When the nearest metal to an H on metal at an O vacancy holding one H (charge -1; with two electrons trapped on metals) in low-density non-crystalline InGaZnO4 (mass density 5.53 g/cm³) is calculated with HSE06 on r²SCAN geometries (remark: such values missed their lab check; a learned potential made the glass; some sites may ionize in a larger cell; some sites aren't minima in HSE06; some sites include a lasting rearrangement of the glass; most sites are probably less stable than at charge +1), the size of the quadrupole coupling C_Q of ⁷¹Ga (mean over 15 sites where that is Ga) is 21.6 MHz, the size of the quadrupole coupling C_Q of ⁷¹Ga (lowest of 15 sites where that is Ga) is 11.2 MHz, the size of the quadrupole coupling C_Q of ⁷¹Ga (highest of 15 sites where that is Ga) is 34.5 MHz and the scatter (1σ) of the size of the quadrupole coupling C_Q of ⁷¹Ga (over 15 sites where that is Ga) is 7.1 MHz.